## tetragonal Al1 N2 Ti1 (I41/amd), bound C–vacancy pair, with the vacancy on the N site,, C next to 3 Al and 3 Ti
r²SCAN results
smallest ħω of the three localized C modes in a rigid host lattice: 81 meV
second-lowest of the three local vibrational mode energies of C (host atoms fixed): 86 meV
highest C vibrational frequency ħω in the rigid-lattice approximation: 89 meV

## hexagonal cobalt (Co) (P63/mmc), C bound to a monovacancy, ferromagnetic, C next to 5 Co
RPBE results
smallest ħω of the three localized C modes in a rigid host lattice: 41 meV
second-lowest of the three local vibrational mode energies of C (host atoms fixed): 79 meV
highest C vibrational frequency ħω in the rigid-lattice approximation: 81 meV